Compound	Case	Functional	Result
gaseous MoH2(EtCp)I	-	ωB97X-D3(BJ)	dipole moment μ 3.93 D
gaseous MoH(CH3)(CO)3	-	ωB97X-D3(BJ)	dipole moment μ 2.91 D
gaseous TiCl3(hfac)	name: trichloro(hexafluoroacetylacetonato)titanium	ωB97M-V without VV10//ωB97X-D3(BJ)	μ 3.23 D
gaseous Zr(N(CH3)2)3(CH3O)	-	ωB97X-D3(BJ)	dipole moment μ 0.29 D